DFT results

Formula	Space group	System	Functional	Remark	Calculated band gap [eV]	measured
trigonal Hf3GeSn2	P3m1, no. 156	on the lattice of Pb3GeSn2	DFT-HSE06	-	0.00	-
Li2ClBr	P-4m2	at 0.5 GPa	DFT-PBEsol	-	5.14	-
YHfIr2Al	I-4m2	on the lattice of YTiIr2Al	DFT-HSE06	-	0.00	-
orthorhombic HgCdZn2Se4	Pmm2, no. 25	-	DD-PBE0	-	1.10	-
trigonal Cd5ZnTe6	P3m1, no. 156	-	GW (G0W0@r²SCAN)	-	1.66	-
trigonal ZrPtS2Se2	P-3m1, no. 164	-	HSE06+D3(BJ)	-	0.33	-
cubic LiLuPdSn	F-43m, no. 216	-	HISS+SOC	-	0.43	-
GeS2	Fdd2	+4.5% shear strain between [001] and [010]	DFT-HSE06	-	3.65	unstrained GeS2 (amorphous): optical gap 3.2 eV (298 K, approximate)
orthorhombic Mn2Fe2HfZrSi4	C222, no. 21	+5.4% shear strain between [010] and [001]	DFT-HSE06	-	0.00	-
monoclinic Y2AlSi2	C2/m, no. 12	-	DFT (LDA)	-	0.00	-
rhombohedral ScBr3	R-3, no. 148	-	DFT-r2SCAN	-	3.34	optical gap 3.5 eV (p to d band edge, approximate, optical absorption)
rhombohedral LiAgF2	R-3m, no. 166	-	rSCAN	-	2.24	-
cubic Mg2NiIr	Fm-3m, no. 225	-	DFT-r2SCAN	-	0.00	-
trigonal Ta2WSiC4	P3m1, no. 156	-1.6% biaxial strain in the (0001) plane	DFT-HSE06	-	0.00	-
NaMgSb	P4/nmm	-	SCAN	-	1.43	-
CrFe2ScN	P4/mmm	-	DFT-HSE06	-	0.00	-
monoclinic Cs3Rb3Au2Br4	C2/m, no. 12	-	DFT-HSE06	-	3.79	-
rhombohedral Sc2ZnSnO6	R3, no. 146	-1% uniaxial strain along [0001]	GW (G0W0@r²SCAN)	-	5.12	-
tetragonal TiNiCo5	P4/mmm, no. 123	on the lattice of TiNiPt5	WC	doubtful	0.00	-
Al5P2AsN2	I-4m2	-	DFT (LDA)	-	1.08	-
CaNiSn2Ge	I4mm	-	HISS	-	0.00	-
Bi2Se3	R-3c	on the lattice of Bi2S3	DFT-HSE06	-	0.77	unstrained Bi2Se3 (tetradymite type, R-3m): band gap 0.28 eV
tetragonal AgCu2I4	I-4, no. 82	-	DFT-HSE06	-	0.00	-
monoclinic AgAu2TeSe3I	Cm, no. 8	+3% uniaxial strain along [001]	RS-DDH	-	1.35	-
tetragonal CaPdAl6	P4/mmm, no. 123	-1.6% biaxial strain in the (001) plane	DFT-HSE06	-	0.00	-
monoclinic Lu2NSeF	C2/m, no. 12	-	DFT-HSE06	-	2.82	-
rhombohedral Mg2Hg2Zn3Te7	R3m, no. 160	-	DFT-r2SCAN	-	0.81	-
tetragonal Th4N4BrCl3	I4mm, no. 107	-	DFT-HSE06	-	3.68	-
tetragonal Co2AuSi2	P4/mbm, no. 127	-	LAK	-	0.00	-
orthorhombic MgZn3S3Se	Amm2, no. 38	-3% biaxial strain in the (001) plane	PBEsol0	-	3.66	-
orthorhombic MoW2	Cmme, no. 67	on the lattice of TaW2	HSE03+SOC	-	0.00	-
trigonal SrLaAg2Si2	P-3m1, no. 164	on the lattice of SrLaAg2Ge2	r²SCAN+SOC	-	0.00	-